Simulation summary

Calculations on V3MnRu2 (P4/mmm) with DFT-r2SCAN yield a formation energy of -0.3 eV/atom. Calculations on HfMn2Ga4 (I4/mmm) with DFT-r2SCAN yield a formation energy of -0.3 eV/atom. With DFT-r2SCAN, we obtain for Rb2LiInH6 (Fm-3m) a formation energy of -0.2 eV/atom. With DFT-r2SCAN, we obtain for CuZnP2O7 (P-1) a formation energy of -2.0 eV/atom.